First-principles data

r2SCAN+rVV10 gives Bi2InSr (101) (space group P4/nmm) a WF of 3.86 eV.

r2SCAN+U gives a neutral Ni vacancy in NiAs2O4 (space group P42/mbc) (Ni-rich) an E_f of 4.78 eV.

r2SCAN+rVV10 predicts that InTe5 (space group Cm) has a crystal density of 6.66 g/cm^3, an energy relative to the most stable decomposition products of 97 meV atom⁻¹, a cohesive energy E_c of 2.61 eV/atom and a density of states at the Fermi energy of 0.62 per eV per atom.

an optimally tuned hybrid (PBE-based, with a spin-orbit correction) gives GeIO6Rb (space group P312) a calculated difference between the minimum direct gap and the fundamental gap with the optimally tuned hybrid functional of 0.10 eV.

RPBE gives MoTa2 (space group I4/mmm) an adsorption energy of atomic hydrogen at the GGA-RPBE level of -0.77 eV.

BEEF-vdW, on RPBE's structures predicts that ordered Sn0.25Ge0.5Si0.25 (102) (space group I-42d) has a H adsorption energy (BEEF-vdW) of -0.40 eV.

DFT-HSE06 predicts that Ag3F6Pd (space group P2_1/c) has a calculated min. direct gap of 1.83 eV.

DFT-r2SCAN predicts that AlIr3Pr2 (space group R-3m) has a volume per atom of 19.0 Å^3/atom.

r2SCAN+rVV10 predicts that BaCsI3 (041) (space group Cmcm) (remark: perhaps lowered by a distortion) has a γ_surf of 0.26 J m⁻².

DFT-r2SCAN gives BCoTa (space group P-62m) an E_f of -0.61 eV/atom.

r2SCAN+rVV10 gives Ag3CdF6 (space group P2_1/c) an E_f of -1.59 eV/atom.

r2SCAN+rVV10 predicts that ordered In0.5Ga0.5As0.5P0.5 (space group R3m) has a modulus of rigidity of 38 GPa and an elastic modulus of 98 GPa.

DFT-r2SCAN gives HoNa2O8PW (space group Ibca) (remark: 4f moments left out) a magnetic moment per atom of 0.00 Bohr magnetons per atom.

DFT-HSE06 gives O3TiV (space group R3c) a volume per atom of 10.3 Å^3/atom.

DFT-r2SCAN gives the (021) surface of TiCu3 (space group Pmmn) a γ_surf of 1.83 J m⁻².

DFT-r2SCAN gives a dilute H solute in Ti3NbC2 (space group R-3m) a C-site substitutional solution enthalpy of H of -0.48 eV, a solution energy of H on the C site at saturation of 0.48 eV and a ΔV per H-for-C substitution of -3.5 Å^3.